Computed values

r2SCAN+rVV10 predicts that a gain peak (mostly the Si-H stretch of SiH bonded to Ge and two Si) in the infrared difference spectrum (after less before, reacting groups only, field normal to the surface, 20 cm-1 line width) of the step H* + H* → H2(g) (at two bonded surface atoms (Si-H and Ge-H)) on H/Si(110) (in-plane cell area of 1.3 nm²) (remark: not checked against measurements; this method's intensities are noisy on Si and Ge, and weak ones by twofold or more; the product may have lower forms) has an infrared intensity gained (per cell, as that of one line of the same height) of 11 km/mol. r2SCAN+rVV10 gives a gain peak (mostly the rock of CH3 bonded to N; the lower in wavenumber of 2 such) in the infrared difference spectrum (after less before, reacting groups only, field normal to the surface, 20 cm-1 line width) of the step O-H* + SiMe2(NMe2)2 → O-SiMe(NMe2)2* + CH4 on a-SiO2 surface at a coverage of 4.1 OH/nm² (in-plane cell area of 1.5 nm²) (remark: not checked against measurements; one small patch, and a learned potential made the glass; the product may have lower forms) an infrared intensity gained (per cell, as that of one line of the same height) of 140 km/mol. r2SCAN+rVV10 gives a gain peak (mostly the antisymmetric deformation of CH3 bonded to N) in the infrared difference spectrum (after less before, reacting groups only, field normal to the surface, 20 cm-1 line width) of the step Hf(NEtMe)4 → Hf(NEtMe)3* + NEtMe* on bare (0001) surface of β-Si3N4 (in-plane cell area of 1.5 nm²) (remark: not checked against measurements; the product may have lower forms) an infrared intensity gained (per cell, as that of one line of the same height) of 21 km/mol. r2SCAN+rVV10 predicts that a gain peak (mostly the Si-H stretch of SiH3 bonded to Si) in the infrared difference spectrum (after less before, reacting groups only, field normal to the surface, 20 cm-1 line width) of the step Si2H6(g) → Si2H5* + H* (at neighbouring atoms of two dimers in one row (bare Ge and bare Ge)) on clean 2×1-reconstructed Ge(001) surface (in-plane cell area of 2.6 nm²) (remark: not checked against measurements; this method's intensities are noisy on Si and Ge, and weak ones by twofold or more; the product may have lower forms) has an infrared intensity gained (per cell, as that of one line of the same height) of 15 km/mol.